First-principles data

[r2SCAN meta-GGA] orthorhombic ordered In0.25Al0.75P0.75As0.25 in Pmm2, at 1.5 GPa: longest P–neighbour distance in the first coordination sphere = 2.518 Å, volume change = -1.766 %
[r2SCAN meta-GGA] monoclinic In2Al2N3P in Cm, +0.5% uniaxial strain along [001]: longest P–neighbour distance in the first coordination sphere = 2.409 Å, mean transverse normal strain = -0.143 %
[r2SCAN meta-GGA] AlB5P5As in Pm, -1% uniaxial strain along [010]: longest P–neighbour distance in the first coordination sphere = 2.263 Å, mean transverse normal strain = 0.141 %
[r2SCAN meta-GGA] orthorhombic ordered In0.2Ga0.2Al0.6P in Imm2: longest P–neighbour distance in the first coordination sphere = 2.522 Å
[r2SCAN meta-GGA] monoclinic GaAl3N3P in Cm, -3% biaxial strain in the (010) plane: longest P–neighbour distance in the first coordination sphere = 2.209 Å, out-of-plane strain normal to (010) = 2.158 %
[r2SCAN meta-GGA] orthorhombic Li3PSe4 in Pmn2_1, at 3 GPa: longest P–neighbour distance in the first coordination sphere = 2.199 Å, volume change = -8.481 %
[r2SCAN meta-GGA] orthorhombic AgPS in Pnma: longest P–neighbour distance in the first coordination sphere = 2.408 Å
[r2SCAN meta-GGA] orthorhombic Ga2AlNP2 in Imm2, at 4 GPa: longest P–neighbour distance in the first coordination sphere = 2.299 Å, volume change = -3.284 %
[r2SCAN meta-GGA] wurtzite-derived Zn2PN3, -2% uniaxial strain along [100]: longest P–neighbour distance in the first coordination sphere = 1.723 Å, mean transverse normal strain = 0.511 %
[r2SCAN meta-GGA] triclinic Cd2SnPbGe2P2As2 in P1, +0.8% biaxial strain in the (100) plane: longest P–neighbour distance in the first coordination sphere = 2.724 Å, out-of-plane strain normal to (100) = -0.620 %
[r2SCAN meta-GGA] orthorhombic WP2, +2% biaxial strain in the (001) plane: longest P–neighbour distance in the first coordination sphere = 2.167 Å, out-of-plane strain normal to (001) = -1.254 %
[HSE06 hybrid DFT] In3GaP2As2 in Amm2: longest P–neighbour distance in the first coordination sphere = 2.588 Å
[r2SCAN meta-GGA] orthorhombic WP, +1% uniaxial strain along [100]: longest P–neighbour distance in the first coordination sphere = 2.838 Å, mean transverse normal strain = -0.276 %
[r2SCAN meta-GGA] orthorhombic ordered AlP0.5As0.25Sb0.25 in Amm2, -0.75% biaxial strain in the (001) plane: longest P–neighbour distance in the first coordination sphere = 2.437 Å, out-of-plane strain normal to (001) = 0.707 %
[r2SCAN meta-GGA] monoclinic ordered In0.25Ga0.75P0.5Sb0.5 in Pm, -4.5% uniaxial strain along [100]: longest P–neighbour distance in the first coordination sphere = 2.512 Å, mean transverse normal strain = 0.813 %
[r2SCAN meta-GGA] orthorhombic AlBNP in Pmc2_1, +1% biaxial strain in the (001) plane: longest P–neighbour distance in the first coordination sphere = 2.040 Å, out-of-plane strain normal to (001) = -0.604 %
[r2SCAN meta-GGA] orthorhombic ordered In0.4Al0.6As0.6P0.4 in Imm2, at 4 GPa: longest P–neighbour distance in the first coordination sphere = 2.499 Å, volume change = -4.798 %